{"formula": "(30-31)[1-210] STGB in hcp Ti", "xc": "PBEsol", "remark": "not checked against measurements; may depend on the cell's size", "work of separation of the interface [J/m^2]": 4.02}
{"formula": "Σ25 (710)[001] symmetric tilt grain boundary in β-Sn", "xc": "PBEsol", "remark": "not checked against measurements; may depend on the cell's size; the boundary is a wide layer", "work of separation of the interface [J/m^2]": 0.81}